Relaxed structures from a DFT study of SiCl4 adsorbed on Si-terminated IrSi(011) (axes b < a < c) precovered with 7.6 Cl per nm²

They can include metastable forms and reference structures, such as a clean host or a free molecule. Learned potentials proposed many of the starting structures, and made any amorphous part.

A slab (Cl16Ir48Si49), relaxed in rev-vdW-DF2 with the first 48 atoms held:
113
Lattice="13.176 0 0 -5.5698 11.9409 0 0 0 27.5" pbc="T T F"
Si 6.923 2.416 6
Si -0.296 2.818 6
Si 2.237 5.401 6
Si 8.194 5.803 6
Si -2.449 8.386 6
Si 3.507 8.788 6
Si 6.04 11.371 6
Si -1.179 11.774 6
Ir 0.398 0.6 6.788
Ir 4.62 2.107 6.788
Ir 8.888 3.585 6.788
Ir -0.066 5.092 6.788
Ir 4.201 6.571 6.788
Ir 8.423 8.078 6.788
Ir -0.485 9.556 6.788
Ir 3.737 11.063 6.788
Ir 6.696 0.194 7.05
Ir 10.963 1.672 7.05
Ir 2.009 3.179 7.05
Ir 6.277 4.657 7.05
Ir -2.677 6.164 7.05
Ir 1.59 7.643 7.05
Ir 5.812 9.15 7.05
Ir -3.096 10.628 7.05
Si 2.703 0.961 7.837
Si 8.66 1.364 7.837
Si 11.193 3.947 7.837
Si 3.973 4.349 7.837
Si 6.506 6.932 7.837
Si -0.713 7.334 7.837
Si 1.82 9.917 7.837
Si 7.777 10.319 7.837
Si 12.434 0.724 8.916
Si 5.215 1.126 8.916
Si 7.747 3.709 8.916
Si 0.528 4.111 8.916
Si 3.061 6.694 8.916
Si 9.018 7.096 8.916
Si -1.625 9.68 8.916
Si 4.331 10.082 8.916
Ir 10.131 0.415 9.704
Ir 1.222 1.894 9.704
Ir 5.444 3.401 9.704
Ir 9.712 4.879 9.704
Ir 0.758 6.386 9.704
Ir 5.025 7.864 9.704
Ir -3.929 9.371 9.704
Ir 0.339 10.849 9.704
Ir -1.377 2.97 9.88
Ir 2.832 4.487 9.879
Ir 2.427 8.94 9.879
Ir 6.636 10.457 9.88
Ir 7.524 1.516 9.976
Ir 7.126 5.968 9.982
Ir -1.849 7.487 9.981
Ir -2.247 11.939 9.985
Si 3.524 2.282 10.732
Si 9.504 2.665 10.737
Si -1.186 5.265 10.742
Si 4.831 5.629 10.741
Si 7.328 8.25 10.737
Si 0.134 8.635 10.737
Si 2.62 11.235 10.738
Si -4.542 11.599 10.742
Si 6.096 2.527 11.849
Si 0.123 2.104 11.896
Si 8.646 5.099 11.852
Si 1.413 5.48 11.897
Si 3.928 8.074 11.897
Si -3.279 8.498 11.851
Si -0.73 11.066 11.85
Si 5.216 11.45 11.897
Ir 10.977 1.831 12.454
Ir 2.147 3.259 12.45
Ir 1.605 7.801 12.454
Ir 5.95 9.23 12.455
Ir 6.802 0.306 12.633
Ir 6.334 4.799 12.644
Ir -2.571 6.278 12.645
Ir -3.041 10.769 12.649
Ir -0.512 4.31 12.724
Ir 3.681 5.835 12.723
Ir 3.291 10.28 12.722
Ir 7.483 11.807 12.725
Ir 4.165 1.384 12.856
Ir 8.431 2.874 12.867
Ir 7.971 7.358 12.863
Ir -0.943 8.843 12.865
Si 9.138 0.612 13.613
Si 1.818 1.081 13.615
Si -0.232 6.582 13.615
Si 5.623 7.048 13.615
Si 4.237 3.669 13.659
Si 10.469 3.9 13.667
Si 8.04 9.642 13.665
Si 1.097 9.87 13.664
Cl 5.552 0.632 14.724
Cl 7.158 3.807 14.745
Cl 9.354 6.607 14.743
Cl -2.21 9.774 14.745
Cl 9.45 0.433 15.648
Cl 1.522 1.301 15.647
Cl 4.03 3.843 15.707
Cl 10.718 3.786 15.716
Cl 0.08 6.409 15.65
Cl 5.333 7.252 15.65
Cl 1.347 9.767 15.714
Cl 7.835 9.826 15.714
Cl -1.372 11.592 17.849
Cl 6.692 1.856 17.935
Si 5.055 1.155 18.923
Cl 3.705 2.66 19.168
Cl 5.621 0.446 20.745

A slab (Cl16Ir48Si49), relaxed in rev-vdW-DF2 with the first 48 atoms held:
113
Lattice="13.176 0 0 -5.5698 11.9409 0 0 0 27.5" pbc="T T F"
Si 6.923 2.416 6
Si -0.296 2.818 6
Si 2.237 5.401 6
Si 8.194 5.803 6
Si -2.449 8.386 6
Si 3.507 8.788 6
Si 6.04 11.371 6
Si -1.179 11.774 6
Ir 0.398 0.6 6.788
Ir 4.62 2.107 6.788
Ir 8.888 3.585 6.788
Ir -0.066 5.092 6.788
Ir 4.201 6.571 6.788
Ir 8.423 8.078 6.788
Ir -0.485 9.556 6.788
Ir 3.737 11.063 6.788
Ir 6.696 0.194 7.05
Ir 10.963 1.672 7.05
Ir 2.009 3.179 7.05
Ir 6.277 4.657 7.05
Ir -2.677 6.164 7.05
Ir 1.59 7.643 7.05
Ir 5.812 9.15 7.05
Ir -3.096 10.628 7.05
Si 2.703 0.961 7.837
Si 8.66 1.364 7.837
Si 11.193 3.947 7.837
Si 3.973 4.349 7.837
Si 6.506 6.932 7.837
Si -0.713 7.334 7.837
Si 1.82 9.917 7.837
Si 7.777 10.319 7.837
Si 12.434 0.724 8.916
Si 5.215 1.126 8.916
Si 7.747 3.709 8.916
Si 0.528 4.111 8.916
Si 3.061 6.694 8.916
Si 9.018 7.096 8.916
Si -1.625 9.68 8.916
Si 4.331 10.082 8.916
Ir 10.131 0.415 9.704
Ir 1.222 1.894 9.704
Ir 5.444 3.401 9.704
Ir 9.712 4.879 9.704
Ir 0.758 6.386 9.704
Ir 5.025 7.864 9.704
Ir -3.929 9.371 9.704
Ir 0.339 10.849 9.704
Ir -1.376 2.971 9.879
Ir 2.832 4.486 9.879
Ir 2.427 8.941 9.88
Ir 6.636 10.457 9.879
Ir 7.524 1.517 9.982
Ir 7.126 5.968 9.98
Ir -1.848 7.487 9.98
Ir -2.248 11.938 9.98
Si 3.525 2.278 10.738
Si 9.508 2.665 10.734
Si -1.185 5.265 10.74
Si 4.83 5.629 10.738
Si 7.328 8.251 10.733
Si 0.134 8.636 10.737
Si 2.618 11.235 10.742
Si -4.542 11.599 10.742
Si 8.646 5.097 11.85
Si -3.277 8.498 11.85
Si 0.124 2.103 11.896
Si 6.092 2.523 11.85
Si 1.411 5.479 11.897
Si 3.926 8.075 11.897
Si -0.729 11.069 11.851
Si 5.215 11.449 11.897
Ir 10.977 1.83 12.453
Ir 2.146 3.259 12.454
Ir 1.604 7.801 12.455
Ir 5.95 9.228 12.452
Ir 6.8 0.305 12.645
Ir 6.333 4.799 12.635
Ir -2.571 6.276 12.642
Ir -3.039 10.772 12.645
Ir -0.513 4.308 12.723
Ir 3.679 5.834 12.722
Ir 3.291 10.28 12.726
Ir 7.483 11.805 12.724
Ir 4.168 1.392 12.867
Ir 8.426 2.871 12.859
Ir 7.974 7.359 12.856
Ir -0.945 8.843 12.864
Si 9.138 0.613 13.613
Si 1.818 1.079 13.616
Si -0.237 6.582 13.613
Si 5.628 7.042 13.602
Si 4.235 3.674 13.667
Si 10.467 3.898 13.662
Si 8.037 9.641 13.665
Si 1.094 9.869 13.666
Cl 5.552 0.636 14.745
Cl 7.158 3.81 14.737
Cl 9.355 6.608 14.74
Cl -2.214 9.778 14.744
Cl 1.525 1.288 15.65
Cl 5.383 7.221 15.641
Cl 9.44 0.452 15.65
Cl 10.716 3.787 15.711
Cl 4.024 3.866 15.714
Cl 0.058 6.41 15.65
Cl 1.351 9.754 15.713
Cl 7.823 9.819 15.714
Cl 4.397 9.801 18.146
Cl 2.637 6.98 18.163
Si 4.038 8.071 19.159
Cl 5.763 6.996 19.292
Cl 3.361 8.505 21.028

A slab (Cl16Ir48Si49), relaxed in rev-vdW-DF2 with the first 48 atoms held:
113
Lattice="13.176 0 0 -5.5698 11.9409 0 0 0 27.5" pbc="T T F"
Si 6.923 2.416 6
Si -0.296 2.818 6
Si 2.237 5.401 6
Si 8.194 5.803 6
Si -2.449 8.386 6
Si 3.507 8.788 6
Si 6.04 11.371 6
Si -1.179 11.774 6
Ir 0.398 0.6 6.788
Ir 4.62 2.107 6.788
Ir 8.888 3.585 6.788
Ir -0.066 5.092 6.788
Ir 4.201 6.571 6.788
Ir 8.423 8.078 6.788
Ir -0.485 9.556 6.788
Ir 3.737 11.063 6.788
Ir 6.696 0.194 7.05
Ir 10.963 1.672 7.05
Ir 2.009 3.179 7.05
Ir 6.277 4.657 7.05
Ir -2.677 6.164 7.05
Ir 1.59 7.643 7.05
Ir 5.812 9.15 7.05
Ir -3.096 10.628 7.05
Si 2.703 0.961 7.837
Si 8.66 1.364 7.837
Si 11.193 3.947 7.837
Si 3.973 4.349 7.837
Si 6.506 6.932 7.837
Si -0.713 7.334 7.837
Si 1.82 9.917 7.837
Si 7.777 10.319 7.837
Si 12.434 0.724 8.916
Si 5.215 1.126 8.916
Si 7.747 3.709 8.916
Si 0.528 4.111 8.916
Si 3.061 6.694 8.916
Si 9.018 7.096 8.916
Si -1.625 9.68 8.916
Si 4.331 10.082 8.916
Ir 10.131 0.415 9.704
Ir 1.222 1.894 9.704
Ir 5.444 3.401 9.704
Ir 9.712 4.879 9.704
Ir 0.758 6.386 9.704
Ir 5.025 7.864 9.704
Ir -3.929 9.371 9.704
Ir 0.339 10.849 9.704
Ir -1.376 2.97 9.879
Ir 2.832 4.487 9.879
Ir 2.427 8.941 9.879
Ir 6.635 10.457 9.879
Ir 7.524 1.517 9.982
Ir 7.126 5.968 9.983
Ir -1.848 7.488 9.981
Ir -2.247 11.939 9.983
Si 3.524 2.281 10.734
Si 9.507 2.664 10.736
Si -1.185 5.264 10.739
Si 4.83 5.629 10.741
Si 7.327 8.251 10.735
Si 0.135 8.636 10.733
Si 2.618 11.235 10.741
Si -4.543 11.6 10.741
Si -3.281 8.496 11.85
Si 0.124 2.102 11.897
Si 6.094 2.525 11.851
Si 8.643 5.095 11.85
Si 1.412 5.479 11.898
Si 3.926 8.073 11.897
Si -0.727 11.068 11.85
Si 5.215 11.449 11.896
Ir 10.977 1.829 12.453
Ir 2.146 3.258 12.454
Ir 1.603 7.8 12.452
Ir 5.95 9.228 12.453
Ir 6.802 0.304 12.645
Ir 6.332 4.797 12.644
Ir -2.573 6.275 12.639
Ir -3.041 10.768 12.643
Ir -0.513 4.308 12.723
Ir 3.68 5.835 12.724
Ir 3.291 10.278 12.724
Ir 7.483 11.804 12.724
Ir 4.167 1.383 12.856
Ir 8.429 2.87 12.863
Ir 7.969 7.355 12.859
Ir -0.947 8.842 12.857
Si 9.14 0.61 13.615
Si 1.82 1.075 13.613
Si -0.24 6.584 13.608
Si 5.622 7.047 13.614
Si 4.238 3.668 13.658
Si 10.469 3.897 13.664
Si 8.04 9.64 13.662
Si 1.094 9.867 13.664
Cl 5.551 0.638 14.742
Cl 7.165 3.81 14.742
Cl 9.356 6.607 14.739
Cl -2.21 9.779 14.74
Cl 9.453 0.434 15.649
Cl 1.544 1.277 15.65
Cl 0.047 6.426 15.643
Cl 4.04 3.839 15.707
Cl 10.721 3.788 15.713
Cl 5.338 7.248 15.65
Cl 1.346 9.752 15.713
Cl 7.833 9.819 15.71
Cl 0.609 3.842 18.155
Cl 2.67 6.456 18.196
Si 2.105 4.766 19.181
Cl 3.698 3.505 19.331
Cl 1.449 5.255 21.044

A slab (Cl16Ir48Si49), relaxed in rev-vdW-DF2 with the first 48 atoms held:
113
Lattice="13.176 0 0 -5.5698 11.9409 0 0 0 27.5" pbc="T T F"
Si 6.923 2.416 6
Si -0.296 2.818 6
Si 2.237 5.401 6
Si 8.194 5.803 6
Si -2.449 8.386 6
Si 3.507 8.788 6
Si 6.04 11.371 6
Si -1.179 11.774 6
Ir 0.398 0.6 6.788
Ir 4.62 2.107 6.788
Ir 8.888 3.585 6.788
Ir -0.066 5.092 6.788
Ir 4.201 6.571 6.788
Ir 8.423 8.078 6.788
Ir -0.485 9.556 6.788
Ir 3.737 11.063 6.788
Ir 6.696 0.194 7.05
Ir 10.963 1.672 7.05
Ir 2.009 3.179 7.05
Ir 6.277 4.657 7.05
Ir -2.677 6.164 7.05
Ir 1.59 7.643 7.05
Ir 5.812 9.15 7.05
Ir -3.096 10.628 7.05
Si 2.703 0.961 7.837
Si 8.66 1.364 7.837
Si 11.193 3.947 7.837
Si 3.973 4.349 7.837
Si 6.506 6.932 7.837
Si -0.713 7.334 7.837
Si 1.82 9.917 7.837
Si 7.777 10.319 7.837
Si 12.434 0.724 8.916
Si 5.215 1.126 8.916
Si 7.747 3.709 8.916
Si 0.528 4.111 8.916
Si 3.061 6.694 8.916
Si 9.018 7.096 8.916
Si -1.625 9.68 8.916
Si 4.331 10.082 8.916
Ir 10.131 0.415 9.704
Ir 1.222 1.894 9.704
Ir 5.444 3.401 9.704
Ir 9.712 4.879 9.704
Ir 0.758 6.386 9.704
Ir 5.025 7.864 9.704
Ir -3.929 9.371 9.704
Ir 0.339 10.849 9.704
Ir -1.376 2.97 9.879
Ir 2.833 4.486 9.879
Ir 2.427 8.941 9.879
Ir 6.635 10.457 9.879
Ir 7.524 1.517 9.982
Ir 7.126 5.968 9.983
Ir -1.849 7.487 9.981
Ir -2.247 11.938 9.981
Si 3.525 2.279 10.736
Si 9.507 2.665 10.737
Si -1.186 5.265 10.74
Si 4.831 5.629 10.741
Si 7.328 8.251 10.735
Si 0.133 8.636 10.736
Si 2.618 11.235 10.742
Si -4.542 11.6 10.74
Si 0.125 2.104 11.896
Si 6.095 2.528 11.851
Si 8.646 5.098 11.851
Si 1.414 5.48 11.895
Si 3.928 8.075 11.896
Si -3.278 8.497 11.851
Si -0.727 11.07 11.851
Si 5.216 11.451 11.897
Ir 10.978 1.831 12.454
Ir 2.148 3.26 12.453
Ir 1.606 7.803 12.452
Ir 5.951 9.23 12.454
Ir 6.802 0.307 12.646
Ir 6.334 4.8 12.646
Ir -2.571 6.277 12.646
Ir -3.039 10.771 12.642
Ir -0.512 4.309 12.721
Ir 3.681 5.837 12.724
Ir 3.292 10.281 12.725
Ir 7.484 11.806 12.724
Ir 4.168 1.39 12.863
Ir 8.429 2.872 12.864
Ir 7.97 7.358 12.861
Ir -0.943 8.842 12.864
Si 9.141 0.613 13.615
Si 1.82 1.079 13.614
Si -0.231 6.582 13.609
Si 5.622 7.05 13.615
Si 4.237 3.673 13.664
Si 10.469 3.9 13.664
Si 8.042 9.642 13.662
Si 1.096 9.871 13.664
Cl 5.553 0.639 14.744
Cl 7.163 3.81 14.744
Cl 9.352 6.609 14.74
Cl -2.208 9.787 14.74
Cl 1.529 1.285 15.649
Cl 0.115 6.388 15.637
Cl 5.333 7.259 15.65
Cl 9.452 0.437 15.65
Cl 10.722 3.797 15.712
Cl 4.027 3.855 15.712
Cl 1.338 9.755 15.713
Cl 7.836 9.821 15.712
Cl -2.693 8.144 17.85
Cl -1.345 5.322 18.982
Cl 0.429 8.133 18.998
Si -1.432 7.341 19.232
Cl -2.118 7.764 21.101
